Crystal  Space group  System  Theory  Remark  Result  expt.
imiterite (Ag2HgS2)  -  (010) surface plane, d_slab = 15.7 Å  r²SCAN+SOC  -  E_vac − E_CBM 4.6 eV  -
ZrTiGe2Te2  P4mm  -  DFT (PBEsol)  -  elastic tensor component C44 79.35 GPa; Poisson's ratio (Voigt–Reuss–Hill average) 0.226; longitudinal sound speed in the polycrystalline material 5.023 km s⁻¹; transverse acoustic velocity vT in polycrystalline form 2.987 km s⁻¹; Debye characteristic temperature from elastic data 363.2 K  -
weberite Na2NiCrF7  -  neutral nickel on the chromium site (Ni_Cr), 44-atom supercell  DFT (PBEsol)  not the ground state; doubtful: the moment doesn't fit the electron count, so bands are partly filled on this k-mesh  total magnetic moment per cell 18.36 μ_B; largest local magnetic moment (spin contribution) 2.436 μ_B  -
Ba2La4As3N2  I4/mmm  (101) surface, 14.3 Å film  DFT (r2SCAN)  -  specific surface energy 0.7 J/m²  -
α-CaF2  -  tungsten substitutional on calcium (W_Ca), sublattice concentration 1/8  DFT-LDA  -  calculated width of the largest electronic gap close to EF 4.582 eV; calculated highest occupied to lowest unoccupied eigenvalue gap 0.000 eV  undoped CaF2 (Fm-3m): band gap 12.1 eV (bulk)
Ba2SrMg  P4mm  (110) surface plane, d_slab = 9.0 Å  hybrid DFT (HSE06)  -  calculated band gap 0.0 eV  -
LaYCu2O2Te2  P4mm  Br substituting for Te (site 1 of 2), 1 in 8  SG4  -  ΔE_sub 0.5 eV  -
Ni8Cu3  C2/m  (100) surface plane, d_slab = 11.3 Å  DFT (r2SCAN)  -  magnetic moment per atom 0.5 μ_B/atom  -
Sc4Co2Au  R-3m  -  DFT (PBEsol)  -  lowest zone-centre optic mode frequency (negative when imaginary) 110.1 1/cm  -
Cs2OsO2F4  C2/m  -  DFT (r2SCAN)  -  calculated band gap 1.6 eV  -
Cs2RbCrF6  Fm-3m  -  DFT (PBEsol)  -  volume per atom 19 Å^3/atom  -
SnTeS4  -  neutral Sn vacancy in a sheet, 36-atom cell  DFT (r2SCAN)  -  valence band maximum below the vacuum level 6.3 eV  -
Ca3Y  P4/nmm  (001) surface plane, d_slab = 21.5 Å  DFT (r2SCAN)  -  specific surface energy 0.5 J/m²  -
ε-Fe5Al8  -  platinum substitutional on iron (Pt_Fe) (12-fold site), sublattice concentration 1/10  r²SCAN+rVV10  -  mean density of states in a window of roughly ±0.4 eV centred on EF 0.389 states/eV per atom; electron spin polarization in an energy window around EF -35.42 %; total magnetic moment per cell 14.98 μ_B; largest local magnetic moment (spin contribution) 2.307 μ_B  -
LaYAsSb  R3m  (11-20) surface plane, d_slab = 6.5 Å  HSE12s  doubtful: it includes the strain energy of another functional's geometry  specific surface energy 1.2 J/m²  -
α-cristobalite GeO2  P41212  gallium substitutional on germanium (Ga_Ge), sublattice concentration 1/8  DFT (r2SCAN)  -  ΔE_sub 2.3 eV  -
Ba3Tb2O5Cl2  I4/mmm  strontium substitutional on terbium (Sr_Tb), sublattice concentration 1/4  DFT (PBEsol)  -  unit cell dimension a 4.422 angstrom; lattice parameter c 24.76 angstrom; average of the 5 shortest interatomic distances from the doping site 2.328 angstrom; ΔV_atom/V_atom 1.190 %  -
TaNbMnB4  Imm2  (010) surface plane, d_slab = 4.8 Å  DFT (r2SCAN)  -  magnetic moment per atom 0.4 μ_B/atom  -
HgGeSe  P21/m  (100) surface, 11.8 Å film  SCAN+rVV10  -  E_vac − E_CBM 4.3 eV  -
CaPd2Au4  I4/mmm  -  DFT (PBEsol)  without LO-TO splitting  ω_max(Γ) 232 1/cm  -
MgNiN  P42/mmc  manganese substitutional on magnesium (Mn_Mg), sublattice concentration 1/8  DFT (PBEsol)  -  ΔE_sub 1.3 eV  -
SrAg2Zn  R-3m  -  PET-OMat-S (machine-learned potential)  -  isotropic shear modulus μ (Hill approximation) 17.29 GPa; modulus of elasticity (Hill average) 45.41 GPa; elastic tensor component C11 83.42 GPa; elastic tensor component C12 40.32 GPa; elastic tensor component C13 19.45 GPa; elastic tensor component C33 54.74 GPa  -
GaS  R-3m  Ni substituting for Ga, 1 in 14  r²SCAN+rVV10  -  unit cell dimension a 3.603 angstrom; lattice parameter c 22.85 angstrom; average of the 4 shortest interatomic distances from the doping site 2.231 angstrom; ΔV_atom/V_atom -0.934 %  -
Li3NbO4  Pmn21  neutral lithium on the niobium site (Li_Nb), 32-atom supercell  DFT (r2SCAN)  -  total magnetic moment per cell 4 μ_B; largest local magnetic moment (spin contribution) 1.045 μ_B  -